DFT results

compound	symmetry	functional	result
SnBaF6	R-3m	HSE06 hybrid DFT	calculated E_gap 7.57 eV
CaPtP2O7	Imma	r²SCAN shifted to the HSE06 gap	real part of the refractive index for E ∥ a at 589 nm 2.03; refractive index n_b at 589 nm 1.82; n (E ∥ c, λ = 589 nm) 1.85
Cu4RhSc5	P4/mmm	r2SCAN meta-GGA	density of states at the Fermi level 0.61 per eV per atom
Ba3Sr2CaO6	C2/m	r2SCAN meta-GGA	heat of formation -2.85 eV per atom